First-principles data

Crystal; Space group; System; Functional; Remark; Result
reaction Ti(Cp)* → Ti* + (Cp)* on Si/Ti-terminated C54-TiSi2(131) (axes a < b < c); -; -; r2SCAN+rVV10//rev-vdW-DF2; this method puts whole depositions too far uphill; reaction energy (each species adsorbed separately) 0.88 eV
the reaction PF2* → PF* + F* on Ru(0001); -; -; rev-vdW-DF2; -; "P-F distance in the transition state (breaking bond) 2.14 Å; magnitude of the transition state's imaginary frequency (rigid slab) 253 cm-1; net Bader charge on the adsorbate in the transition state -0.48 e; zero-point correction to the forward barrier -0.04 eV"
methylated amorphous SiO2 with 2.8 Si-CH3/nm² and 1.4 OH/nm² (model of SiOCH); -; reaction O-H* + SiMe2(NMe2)2 → O-SiMe2(NMe2)* + HNMe2 (SiMe2(NMe2)2 = bis(dimethylamino)dimethylsilane), at a gas pressure of 10 Pa, in a 1.45 nm² simulation cell; transition-state theory on ωB97M-V//r2SCAN+rVV10; "r2SCAN+rVV10 missed its lab check on sticking probabilities; one patch of a glass that a learned potential made; the slab may have a lower form"; "Arrhenius activation energy of the reaction from the adsorbed state (250 °C) 0.56 eV; log10 of the rate constant of the reaction from the adsorbed state in s⁻¹ (250 °C) 5.7; log10 of the reverse rate constant in s⁻¹ (250 °C) -0.7; log10 of the reaction probability per collision (250 °C) -4.8"
aluminum nitride (AlN); P63mc, hexagonal; (10-10) cleavage through a layer of substitutional In on Al sites, wurtzite-type, 1 In per 4 planar primitive cells (1.62 at./nm²), electrically neutral cell, fracture through the 1.79 Å gap between atomic planes, Al and N in the outermost layer of each face; r²SCAN; not checked against measurements; "change in the rigid work of separation per In atom (from the pure crystal's) -0.93 eV; peak traction (in rigid separation) 43.2 GPa; relative change in the peak traction (from the pure crystal's) -3.1 %"
gallium phosphide (GaP); F-43m, cubic; slip by 1/2[1-10] on the (111) plane, shuffle plane, 3% tension along the slip-plane normal, work done against that constant stress included; r²SCAN; not checked against measurements; "unstable stacking fault energy (also relaxed sideways) 1462 mJ/m²; fraction of the slip at the energy's maximum (also relaxed sideways) 0.5"
C; Fd-3m; Mo on C's site; r2SCAN with HSE06 band edges; "less sure for a partly filled d or f shell; the host's gap may be too narrow"; "transition level above valence band (+1/0) 0.88 eV; transition level below conduction band (+1/0) 4.42 eV"
amorphous Ga-Zn oxide (Ga:Zn = 1:2); -; "Zn atom (neighbours O at 2.00, 2.02, 2.12, 2.16 and 2.17 Å; nearest metal Zn at 2.82 Å), defect-free, quenched sample 2"; r2SCAN ΔSCF; "not checked against measurements; a learned potential made the glass"; core-level Zn 2p binding-energy shift (relative to its element's mean in the defect-free film) 0.01 eV
gas-phase oxidative addition RhCp + Si2H6 → Rh(SiH3)2Cp; -; -; PW6B95-D3(BJ)//ωB97X-D3(BJ); the same calculation in ωB97M-V missed its lab check on activation energies; transition-state enthalpy at 298 K (relative to the separated reactants, triplet path, step 2 of 2) -138.9 kJ/mol
amorphous In-Ga-Zn-O (In:Ga:Zn = 2:1:1); -; "Zn atom (neighbours O at 1.97, 2.01, 2.03 and 2.49 Å; H at 1.66 Å; nearest metal Zn at 3.04 Å; 1.66 Å from the defect) at an O vacancy holding two H (charge 0; as two H on metals; the missing O was bonded to 1 In, 1 Ga and 2 Zn; nearest metals In at 1.9 Å, Ga at 2.0 Å, Zn at 2.1 Å, Zn at 2.2 Å and Zn at 3.6 Å)"; HSE06 on r2SCAN geometries; "such values missed their lab check; a learned potential made the glass; the sign means little, as η is near 1"; "quadrupole coupling C_Q of ⁶⁷Zn -18.6 MHz; field-gradient asymmetry η 0.91"
bare Mo(110) surface; -; "C atom (in C12H11Mo; bonded to H and 2 C, and to 2 Mo of the surface) of reacted Mo(C6H6)2 (split into C12H11Mo (on Mo) and H (on Mo)), coverage = 0.89/nm2"; PBEsol ΔSCF on r2SCAN+rVV10 geometries; "not checked against measurements; other products may be lower"; core-level C 1s binding-energy shift (relative to C bonded to H, 2 C and Mo in gaseous Mo(C6H6)2, after adding the adsorbate-free surface's work function) -0.76 eV
SiO2 layer on Si(001) (model no. 2); -; Si dangling bond (backed by three Si, a model of the Pb1 centre) near the interface, 1.1 Å into the Si from interface 2, total charge 0, reaction: Si• + H2 → Si-H + H; r²SCAN; "one path at one site in one model; the released atom ends up bonded, not free; the same calculation in HSE06 missed its lab check"; "energy of the initial state relative to the neutral dangling bond alone and H2 in the gas 0.16 eV; energy of the transition state relative to the neutral dangling bond alone and H2 in the gas 1.14 eV; energy of the final state relative to the neutral dangling bond alone and H2 in the gas 0.53 eV; reaction energy from separated reactants to separated products 1.35 eV"
the gas-phase reaction W(NtBu)2(OiPr)2 → W(NtBu)2(OH)(OiPr) + propene; -; -; r2SCAN-D4//PBE0-D3(BJ); not checked against measurements; activation enthalpy at 298 K (one step) 225.7 kJ/mol
NH2/NH-terminated amorphous Si3N4 (4.3 NH2/nm², 4.3 NH/nm²); -; reaction NH2* + iPrOH → OiPr* + NH3 (iPrOH = isopropanol), at a gas pressure of 10 Pa, in a 1.16 nm² simulation cell; transition-state theory on ωB97M-V//r2SCAN+rVV10; "r2SCAN+rVV10 missed its lab check on sticking probabilities; its edge-sharing tetrahedra may be unusually reactive; one patch of a glass that a learned potential made; the slab has a lower form; with estimated vibrations"; log10 of the rate constant of the reaction from the adsorbed state in s⁻¹ (250 °C) -4.0
amorphous InGaZnO4 of low density (5.24 g/cm³); -; "O atom (bonded to 2 In and 1 Zn; 3.77 Å from the defect) at interstitial H (charge -1; as H on metal; nearest metals Ga at 1.5 Å, Ga at 2.8 Å, Zn at 3.0 Å, Ga at 3.1 Å and Zn at 3.7 Å)"; LAK on r2SCAN geometries; "such values missed their lab check; a learned potential made the glass; usually not the lowest form at this charge"; quadrupole coupling C_Q of ¹⁷O 2.89 MHz
CH3CH2CH2* on the Mo/N-terminated β-Mo2N(001) surface; -; -; optB88-vdW//rev-vdW-DF2; the same calculation in rev-vdW-DF2 missed its lab check; formation energy (against CH4(g) and H2(g)) 1.25 eV
3C-SiC (F-43m) at a substitutional In doping level of 7.6×10²⁰/cm³ (1.56% of C sites); -; periodically doped with neutral impurities, r2SCAN cell parameters from before doping, excluding SOC; r²SCAN; not checked against measurements; "share of the conduction band edge on In 2.5 %; spin splitting of the conduction band edge (minority minus majority) 0.009 eV"
TiBr4 adsorbed on hydroxylated anatase TiO2(001), with 4.7 terminal OH per nm²; -; coverage 0.78 per nm², intact; RPBE-D3//r2SCAN+rVV10; "not checked against measurements; the real surface's reconstruction is left out"; adsorption energy (negative if bound) -0.44 eV
polar orthorhombic (Pca21) ZrO2 with Gd on 6.25% of the cation sites, Ti on 3.12% of the cation sites and compensating vacancies on 1.56% of the O sites; -; stress-free, one quasi-random Zr29Gd2TiO63 cell; r2SCAN+rVV10; -; "mean Born effective charge of Gd 4.09 e; mean Born effective charge of Zr 5.36 e; mean Born effective charge of Ti 4.94 e; mean Born effective charge of O -2.68 e"
amorphous In-Ga-Zn-O (In:Ga:Zn = 1:1:4); -; "O atom (bonded to 4 Zn; 3.55 Å from the defect) at an O vacancy (charge +2; the missing O was bonded to 2 Ga and 1 Zn; nearest metals Zn at 2.6 Å, Ga at 3.0 Å, Zn at 3.1 Å, Ga at 3.1 Å and In at 3.1 Å)"; LAK on r2SCAN geometries; "such values missed their lab check; a learned potential made the glass; includes a lasting rearrangement of the glass"; quadrupole coupling C_Q of ¹⁷O -2.09 MHz
gaseous OsO3; -; name: osmium trioxide; ωB97M-V without VV10//ωB97X-D3(BJ); -; "dipole moment 0.00 D; mean static electronic polarizability 6.50 Å³"
BaPtAs2; Cmcm, orthorhombic; relaxed using the r2SCAN functional, c the shortest axis and b the longest; LAK + Boltzmann transport with a constant mean free path; not checked against measurements; "transverse orbital magnetoresistance Δρ/ρ (averaged over three axes, with field times mean free path at 100 T nm) 2.5 %; transverse orbital magnetoresistance Δρ/ρ (averaged over three axes, with field times mean free path at 1000 T nm) 63 %; longitudinal orbital magnetoresistance Δρ/ρ (averaged over three axes, with field times mean free path at 100 T nm) 1.4 %; longitudinal orbital magnetoresistance Δρ/ρ (averaged over three axes, with field times mean free path at 1000 T nm) 26 %"
gaseous Rh(hfac)(C2H4); -; name: (ethylene)(hexafluoroacetylacetonato)rhodium; binary-encounter-Bethe (BEB) theory on Hartree-Fock orbitals with an ωB97M-V threshold; "not checked against measurements; Hartree-Fock's electronic state may differ from DFT's"; "peak total electron-impact ionization cross section 25.8 Å²; electron energy at the peak of the ionization cross section 98 eV"
non-crystalline In-Zn oxide of metal composition In:Zn = 1:2; -; "O atom (bonded to 2 In and 2 Zn; 3.41 Å from the defect) at an O vacancy holding two H (charge +2; as one H on metal and a hydroxyl; the missing O was bonded to 2 In and 2 Zn; nearest metals Zn at 1.9 Å, In at 2.0 Å, In at 2.3 Å, Zn at 3.0 Å and Zn at 3.5 Å)"; LAK on r2SCAN geometries; "such values missed their lab check; a learned potential made the glass; the sign means little, as η is near 1"; quadrupole coupling C_Q of ¹⁷O -1.16 MHz
added Y atom in a-SiO2; -; in charge state +2, EF = (E_VBM + E_CBM)/2, averaged over the most favourable site per cell; r²SCAN; "not checked against measurements; a learned potential made the glass; charge or spin leaves the guest in some cells"; "solution energy (against bulk Y) -0.31 eV; solution energy (against a free Y atom) -4.42 eV"